B3LYP-D4/C-PCM run on first transition state in the aqueous oxidation of the Si-B bond of SiH2(OH)-BH3⁻ (a cluster model of boron-doped silicon) by H2SO5, 3 further explicit waters, etchant at 1 mol/L, its parts already together, multistep oxidation; at this point: H transfer finished: Si(central)–B(leaving) bond length = 2.001 angstrom, magnitude of the imaginary frequency ν‡ = 478 cm-1